First-principles data

Task: estimate the PBEsol result for a Co-on-Au substitution (site 2 of 4) in Au9AgIn2 in P4/mmm, tetragonal (substitution level 1/18).
Answer: density of states within about 0.4 eV of the Fermi level 0.383 states/eV per atom, spin polarisation near the Fermi level -14.80 %, net spin moment of the cell 1.323 μB and largest spin moment on one atom 1.288 μB

Task: estimate the HSE06 result for a two-dimensional structure of TiSn3S2Se6.
Answer: electron affinity 5.7 eV

Task: estimate the vdW-DF3-opt1 result for a (100) thin film of MgRh2Zn2 (roughly 14 angstroms thick, using the ordered phase's crystallographic axes).
Answer: work function 4.5 eV

Task: estimate the PBEsol result for orthorhombic perovskite CaTiO3(001) (film thickness 8.0 Å).
Answer: computed band gap 2.2 eV
Experimentally, bulk CaTiO3 (orthorhombic, Pnma) has a band gap of 3.6 eV.

Task: estimate the r2SCAN result for Zr substituting for Mo (site 1 of 2) in MoN in P63/mmc (1 in 36) (remark: doubtful).
Answer: substitution energy -2.4 eV

Q: What does r2SCAN+SOC give for a neutral Pt vacancy in IrPtGe2 in P2_1/m, monoclinic (32-atom host supercell, chemical potentials taken from the elemental phases) (remark: doubtful: it includes the strain energy of another functional's geometry)?
A: The formation energy is 1.6 eV.

Q: What does LDA give for a Se-on-C substitution (site 1 of 7) in 21R-SiC in R3m, rhombohedral (14.3% Se-doped) (remark: doubtful)?
A: The net spin moment of the cell is 0.076 μB and the largest spin moment on one atom is 0.037 μB.

Task: estimate the HSE06 result for In5ScN6 in Pmm2, orthorhombic.
Answer: volume 15 Å³ per atom

Task: estimate the HISS result for a neutral Al interstitial in La2CuAl3 in P63/mmc (36-atom cell).
Answer: density of states within about 0.4 eV of the Fermi level 0.382 states/eV per atom

Q: What does HSE06 give for a N-on-O substitution (6-fold site) in Na6S2O9 in I4/mmm, tetragonal (substitution level 1/18)?
A: The computed gap between filled and empty levels is 1.980 eV, the net spin moment of the cell is 1 μB and the largest spin moment on one atom is 0.567 μB.

Q: What does LDA give for a N-on-O substitution (next to 1 Ga) in Ca2MnGaO5 in Cm, monoclinic (substitution level 1/20) (remark: doubtful: it includes the strain energy of another functional's geometry)?
A: The substitution energy is 3.3 eV.

Task: estimate the PBEsol result for a neutral In-on-Ga antisite in InGaF6 in P-31c (48-atom cell, from the pure elements).
Answer: formation energy 0.7 eV

Task: estimate the r2SCAN result for a neutral N vacancy (next to 3 Nb and 3 V) in Nb3V2C2N3 in P3m1, trigonal (40-atom host supercell, chemical potentials taken from the elemental phases).
Answer: formation energy 3.5 eV

Task: estimate the HSE06 result for Ag3PTe4(100) in Pmn2_1, orthorhombic (film thickness 8.6 Å).
Answer: ionization potential 4.9 eV

Q: What does PET-MAD-S 1.6 (machine-learned potential) give for InGa3N2Sb2(11-20) in R3m, rhombohedral (film thickness 9.5 Å)?
A: The surface energy is 0.0 J/m².

Task: estimate the HSE06 result for a Cd-on-Ga substitution in a sheet of HgGaTeI (substitution level 1/9) (remark: doubtful).
Answer: ionization potential 5.7 eV

Q: What does PBEsol give for a Mg-on-Ge substitution in eulytite-type Bi4Ge3O12 (substitution level 1/6)?
A: The substitution energy is 2.2 eV.

Q: What does r2SCAN give for the (100) surface of Zr2Co2Al in Immm (6.0 Å film)?
A: The mean distance to the nearest neighbour is 2.469 Å, the distance between the film's outermost nuclei is 4.149 Å and the shortest distance between two atoms is 2.274 Å.

Q: What does HSE06 give for CsPbAs(010) in R3m, rhombohedral (film thickness 10.9 Å)?
A: The ionization potential is 3.2 eV.

Task: estimate the MS-PBEl result for a neutral Si vacancy in ZrNiSi in Pnma (24-atom cell).
Answer: density of states within about 0.4 eV of the Fermi level 0.566 states/eV per atom

Q: What does PBEsol give for Cu5O8 in F-43m?
A: The computed band gap is 0.0 eV.

Task: estimate the PBEsol+DMFT result for SrMnSb2(101) in P4/nmm, tetragonal (film thickness 8.1 Å) (remark: not the ground state).
Answer: largest lasting moment of a d shell in the paramagnet 3.177 μB and largest instantaneous moment of a d shell 3.391 μB

Task: estimate the MACE-MPA-0 (machine-learned potential) result for CsRbHgTe in P4222.
Answer: formation energy -0.8 eV per atom

Q: What does PBEsol give for a neutral Cr vacancy in KCrO2 in P63/mmc (32-atom cell) (remark: not the ground state)?
A: The net spin moment of the cell is 18 μB and the largest spin moment on one atom is 2.520 μB.

Task: estimate the HSE06 result for a neutral Rh vacancy (next to 7 Ga, 6 Rh and 1 Sc) in ScRh6Ga5 in C2/m (36-atom cell, from the pure elements) (remark: doubtful: it includes the strain energy of another functional's geometry).
Answer: formation energy 1.9 eV

Q: What does PBEsol give for YW4Cu3O12 in Im-3?
A: The computed band gap is 0.0 eV.

Q: What does r2SCAN give for an Al-on-Sn substitution (6-fold site) in PdNiAu2Sn4 in P2/m, monoclinic (substitution level 1/16)?
A: The substitution energy is -0.2 eV.

Task: estimate the HSE06 result for the (10-11) surface of Mn3Ga4 in R-3m (3.5 Å film) (remark: doubtful).
Answer: density of states within about 0.2 eV of the Fermi level 0.327 states/eV per atom and spin polarisation near the Fermi level 19.89 %

Q: What does r2SCAN give for Ca4LaSe5(001) in I4/mmm, tetragonal (film thickness 14.8 Å)?
A: The work function is 2.5 eV.

Q: What does rVV10 give for P substituting for Si in SiSb4Te7 in P-3m1 (1 in 4)?
A: The substitution energy is 0.6 eV.

Q: What does PET-OMat-S+D3(BJ) (machine-learned potential) give for a neutral Hg vacancy in BeCdHgS3 in P3m1, trigonal (24-atom host supercell, chemical potentials taken from the elemental phases)?
A: The formation energy is 2.0 eV.

Q: What does r2SCAN-L give for ZrInSn2 in P4/mmm, tetragonal?
A: The density of states within about 0.2 eV of the Fermi level is 0.569 states/eV per atom and the mean Fermi velocity is 5.098 10⁵ m/s.